{"formula": "Si6GeC5", "sg": "P31m", "xc": "r²SCAN", "remark": "without LO-TO splitting", "top optical phonon [cm-1]": 812}
{"formula": "NbRhPtZn", "sg": "I-4m2", "xc": "GGA-PBEsol", "remark": "without LO-TO splitting", "top optical phonon [cm-1]": 226}
{"formula": "ScAgZnAl", "sg": "No. 216", "case": "biaxially strained by +2% in the (001) plane", "xc": "r²SCAN", "density [g/cm³]": 5.944, "mean distance to the nearest neighbour [Å]": 2.814, "shortest distance from Zn to its first shell of neighbours [Å]": 2.814, "longest distance from Zn to its first shell of neighbours [Å]": 2.814, "strain normal to the (001) plane [%]": -2.600}
{"formula": "LiSr2NS", "sg": "No. 123", "xc": "r²SCAN", "density [g/cm³]": 3.651, "mean distance to the nearest neighbour [Å]": 2.462, "lattice constant a [Å]": 5.128, "lattice constant c [Å]": 3.948, "mean distance from the S site to its 12 nearest neighbours [Å]": 3.366}
{"formula": "CrCo2Al", "sg": "No. 139", "xc": "r²SCAN+rVV10", "density of states within about 0.4 eV of the Fermi level [states/eV per atom]": 0.756, "spin polarisation near the Fermi level [%]": 76.78, "largest spin moment on one atom [μB]": 1.561}
{"formula": "MoCuAl", "sg": "No. 74", "xc": "r²SCAN", "energy of formation [eV/atom]": -0.20}
{"formula": "In2TeS4", "sg": "No. 12", "case": "-2.25% equibiaxial strain in (001), other strain components zero", "xc": "MACE-MPA-0+D3(BJ) (machine-learned potential)", "energy relative to the unstrained cell [meV/atom]": 6.275, "mean in-plane stress, positive in tension [GPa]": -1.819}
{"formula": "ScPt5Si", "sg": "No. 123", "xc": "PET-MAD-S 1.6 (machine-learned potential)", "elastic constant C44 [GPa]": 69.34, "Poisson's ratio (Hill average)": 0.313, "longitudinal speed of sound in a polycrystal [km/s]": 4.281, "transverse speed of sound in a polycrystal [km/s]": 2.233, "elastic Debye temperature [K]": 297.2}
{"formula": "rutile GeO2", "sg": "P42/mnm", "case": "-1.5% biaxial strain in the (110) plane", "xc": "PET-OMAD-S (machine-learned potential)", "energy relative to the unstrained cell [meV/atom]": 8.818, "mean in-plane stress, positive in tension [GPa]": -10.27}
{"formula": "MoRu5", "sg": "No. 189", "xc": "MS0", "volume [Å³/atom]": 13.7}
{"formula": "Sc4Ag4AlIn3", "sg": "No. 44", "xc": "PET-OMat-S (machine-learned potential)", "volume [Å³/atom]": 20.7}
{"formula": "Ti2W", "sg": "No. 139", "case": "biaxially strained by +3% in the (001) plane", "xc": "HISS", "density of states within about 0.2 eV of the Fermi level [states/eV per atom]": 1.089, "mean Fermi velocity [10⁵ m/s]": 3.308, "energy relative to the unstrained cell [meV/atom]": 16.99, "mean in-plane stress, positive in tension [GPa]": 5.242}
{"formula": "K2AgIrCl6", "sg": "No. 164", "case": "under uniaxial strain of -0.5% in the [1-100] direction", "xc": "Hartree-Fock", "energy relative to the unstrained cell [meV/atom]": 0.029, "uniaxial stress, positive in tension [GPa]": -0.058}
{"formula": "Mg2Pd3In", "sg": "No. 166", "xc": "r²SCAN+D3(BJ)-ATM", "energy of formation [eV/atom]": -0.50}
{"formula": "Nb6CN2", "sg": "P312", "xc": "PET-OMAD-S (machine-learned potential)", "energy of formation [eV/atom]": -0.92}
{"formula": "TaNbC", "sg": "Fmmm", "xc": "HSE", "volume [Å³/atom]": 12.8}
{"formula": "SrCu2Se2", "sg": "No. 164", "xc": "SevenNet-0 (machine-learned potential)", "energy of formation [eV/atom]": -0.85}
{"formula": "Ti2Pt", "sg": "No. 139", "xc": "GAM", "resistivity times mean free path, ρλ (in the basal plane) [10⁻¹⁶ Ω m²]": 9.402, "resistivity times mean free path, ρλ (along c) [10⁻¹⁶ Ω m²]": 15.58}
{"formula": "CaAg2La", "sg": "Fm-3m", "case": "on the lattice of CaMg2La", "xc": "vdW-DF-cx", "density of states within about 0.2 eV of the Fermi level [states/eV per atom]": 0.877, "mean Fermi velocity [10⁵ m/s]": 3.984}
{"formula": "Hg3MgS4", "sg": "No. 215", "xc": "r²SCAN", "mean electron mass [m_e]": 0.10}
{"formula": "Sc7InO12", "sg": "Pm", "xc": "HSE", "remark": "doubtful: it includes the strain energy of another functional's geometry", "energy of formation [eV/atom]": -3.30}
{"formula": "Mg2KInS4", "sg": "No. 121", "xc": "HISS", "computed band gap [eV]": 3.92}
{"formula": "MgGeN2", "sg": "No. 122", "xc": "SG4", "static permittivity": 9.3}
{"formula": "Pb3CdS2Se2", "sg": "R3m", "case": "-4.5% uniaxial strain along [11-20], other dimensions held", "xc": "SCAN+rVV10", "computed band gap [eV]": 0.48}
{"formula": "Cs2Na2ZrS3Se", "sg": "No. 1", "xc": "r²SCAN", "volume [Å³/atom]": 37.8}
{"formula": "VO2", "sg": "No. 225", "case": "constrained to the CrO2 lattice", "xc": "LDA+U", "remark": "without LO-TO splitting", "top optical phonon [cm-1]": 576, "observed": "unstrained VO2 (low-temperature phase, P21/c): highest zone-centre phonon 710 cm⁻¹ (infrared-active, E perpendicular to a_m, infrared spectroscopy)"}
{"formula": "PtAg3", "sg": "P63/mmc", "xc": "LAK", "density of states within about 0.2 eV of the Fermi level [states/eV per atom]": 0.258}
{"formula": "YRhZn", "sg": "Cmcm", "xc": "r²SCAN+SOC", "energy of formation [eV/atom]": -0.74}
{"formula": "NaZnSb", "sg": "No. 194", "xc": "rVV10", "remark": "doubtful: it includes the strain energy of another functional's geometry", "energy of formation [eV/atom]": -0.30}
{"formula": "BaY2O4", "sg": "No. 63", "xc": "r²SCAN+rVV10", "remark": "doubtful", "hole mass (harmonic mean over directions) [m_e]": 2.538}
{"formula": "PbSe", "sg": "No. 186", "xc": "r²SCAN+rVV10", "remark": "without LO-TO splitting", "top optical phonon [cm-1]": 186}
{"formula": "Sc2C", "sg": "No. 164", "xc": "rVV10", "energy of formation [eV/atom]": -0.46}